Calculated properties

When BaBiF6 [P42/mcm] is calculated with r²SCAN (remark: has imaginary modes; may be too low, without LO-TO splitting), the highest phonon frequency is 500 cm-1. When KZn2(BO3)Cl2 [R32] is calculated with r²SCAN, the highest phonon frequency is 1343 cm-1, the highest longitudinal phonon frequency at gamma is 1331 cm-1, the mean phonon frequency is 355 cm-1, the Debye temperature of the mean phonon frequency is 681 K, the widest phonon gap is 290 cm-1 and the zero point energy is 66.0 meV/atom. We ran r²SCAN+rVV10 on mitrofanovite Pt3Te4 and found that its highest phonon frequency is 181 cm-1, its mean phonon frequency is 126 cm-1, its Debye temperature of the mean phonon frequency is 242 K, its widest phonon gap is 0 cm-1, its zero point energy is 23.4 meV/atom and its isochoric specific heat at 298 K is 0.154 J/(g K). When CsY(SeO3)Cl2 [P21/c] is calculated with r²SCAN+rVV10, the highest phonon frequency is 869 cm-1, the highest longitudinal phonon frequency at gamma is 869 cm-1, the mean phonon frequency is 257 cm-1, the Debye temperature of the mean phonon frequency is 493 K, the widest phonon gap is 140 cm-1 and the zero point energy is 47.8 meV/atom. We ran r²SCAN+U on NiF3 [R-3] and found that its highest phonon frequency is 671 cm-1, its highest longitudinal phonon frequency at gamma is 671 cm-1, its mean phonon frequency is 336 cm-1, its Debye temperature of the mean phonon frequency is 644 K, its widest phonon gap is 93 cm-1 and its zero point energy is 62.4 meV/atom. When rhombohedral tricalcium silicate [R3m] is calculated with r²SCAN, the highest phonon frequency is 996 cm-1, the highest longitudinal phonon frequency at gamma is 996 cm-1, the mean phonon frequency is 383 cm-1, the Debye temperature of the mean phonon frequency is 734 K, the widest phonon gap is 253 cm-1 and the zero point energy is 71.2 meV/atom. When Mn2CrGeS6 [R3] is calculated with r²SCAN, the highest phonon frequency is 325 cm-1, the mean phonon frequency is 209 cm-1, the Debye temperature of the mean phonon frequency is 402 K, the widest phonon gap is 0 cm-1, the zero point energy is 39.0 meV/atom and the isochoric specific heat at 298 K is 0.532 J/(g K). When LiDySe2 [R-3m] is calculated with r²SCAN, the highest phonon frequency is 315 cm-1, the highest longitudinal phonon frequency at gamma is 314 cm-1, the mean phonon frequency is 138 cm-1, the Debye temperature of the mean phonon frequency is 266 K, the widest phonon gap is 0 cm-1 and the zero point energy is 25.7 meV/atom. When Sr5SnSe6 [C2/m] is calculated with r²SCAN+rVV10, the highest phonon frequency is 202 cm-1, the highest longitudinal phonon frequency at gamma is 202 cm-1, the mean phonon frequency is 114 cm-1, the Debye temperature of the mean phonon frequency is 219 K, the widest phonon gap is 0 cm-1 and the zero point energy is 21.2 meV/atom. When CuMnHfS4 [Imma] is calculated with r²SCAN (remark: may be too low, without LO-TO splitting), the highest phonon frequency is 389 cm-1. When BiGeTe3 [P-31m] is calculated with r²SCAN+rVV10, the highest phonon frequency is 289 cm-1, the mean phonon frequency is 107 cm-1, the Debye temperature of the mean phonon frequency is 205 K, the widest phonon gap is 56 cm-1, the zero point energy is 19.9 meV/atom and the isochoric specific heat at 298 K is 0.182 J/(g K). We ran r²SCAN on HfGe [Fm-3m] and found that its highest phonon frequency is 228 cm-1, its mean phonon frequency is 158 cm-1, its Debye temperature of the mean phonon frequency is 303 K, its widest phonon gap is 43 cm-1, its zero point energy is 29.3 meV/atom and its isochoric specific heat at 298 K is 0.188 J/(g K). We ran r²SCAN+rVV10 on C6H8CoO4 [C2/c] and found that its highest phonon frequency is 3107 cm-1, its mean phonon frequency is 1092 cm-1, its Debye temperature of the mean phonon frequency is 2094 K, its widest phonon gap is 1407 cm-1, its zero point energy is 203.0 meV/atom and its isochoric specific heat at 298 K is 0.938 J/(g K). When BaZrGe2O7 [C2] is calculated with r²SCAN, the highest phonon frequency is 893 cm-1, the highest longitudinal phonon frequency at gamma is 872 cm-1, the mean phonon frequency is 367 cm-1, the Debye temperature of the mean phonon frequency is 704 K, the widest phonon gap is 149 cm-1 and the zero point energy is 68.3 meV/atom. We ran r²SCAN+rVV10 on ordered Hg0.125Cd0.875Te [F-43m] and found that its highest phonon frequency is 164 cm-1, its highest longitudinal phonon frequency at gamma is 164 cm-1, its mean phonon frequency is 99 cm-1, its Debye temperature of the mean phonon frequency is 190 K, its widest phonon gap is 0 cm-1 and its zero point energy is 18.4 meV/atom. We ran r²SCAN on EuCuSb [P63/mmc] and found that its highest phonon frequency is 201 cm-1, its mean phonon frequency is 109 cm-1, its Debye temperature of the mean phonon frequency is 210 K, its widest phonon gap is 9 cm-1, its zero point energy is 20.3 meV/atom and its isochoric specific heat at 298 K is 0.216 J/(g K).